Formula; Symmetry; Theory; Result
SnCN2; P6_3/mmc; PBEsol; D(E) averaged from about 0.2 eV below to about 0.2 eV above EF 0.058 states/eV per atom
TiTa2Mo3; Cmm2; SOGGA; D(E) averaged from about 0.2 eV below to about 0.2 eV above EF 1.009 states/eV per atom
TaHfMoRh; P4mm; r2SCAN; "D(E) averaged from about 0.2 eV below to about 0.2 eV above EF 0.498 states/eV per atom; direction-averaged Drude plasma frequency 3.615 eV; Drude plasma frequency for light polarized in the basal plane 4.006 eV; unscreened plasma frequency along c 2.668 eV; direction-averaged ρλ 20.34 10⁻¹⁶ Ω m²; basal-plane ρλ 16.19 10⁻¹⁶ Ω m²"
V2MoCu; P4/nmm; r2SCAN; D(E) averaged from about 0.2 eV below to about 0.2 eV above EF 0.630 states/eV per atom